Computed values

Q: What does transition-state theory on PBEsol give for an isolated Ru adatom at the A step of stepped Ru(0001), the step having a square microfacet and Si in every third edge site (remark: the same calculation in r2SCAN+rVV10 missed its lab check on barriers; a lower route may have been missed; functionals disagree on its spin; the added element's arrangement is assumed)?
A: The rate constant k(25 °C) per path for terrace hops is 1.7 s⁻¹, the rate constant k(100 °C) per path for terrace hops is 500 s⁻¹, the rate constant k(250 °C) per path for terrace hops is 330000 s⁻¹ and the rate constant k(400 °C) per path for terrace hops is 1.2e+07 s⁻¹.

Q: What does LC-ωPBE-D3(BJ)/SMD//B3LYP-D4 with no outer waters give for the aqueous conversion of [Cd(C10H12N2O8)(H2O)]²⁻ (distorted pentagonal bipyramidal, singlet, ligand bound by 2 amine N and 4 carboxyl O) to [Cd(C10H12N2O8)]²⁻ (octahedral, singlet, ligand bound by 2 amine N and 4 carboxyl O) (balanced by liquid water; ligand, in any protonation state: ethylenediaminetetraacetate) (remark: not checked against measurements)?
A: The ΔG°(25 °C) is -4.4 kJ mol⁻¹.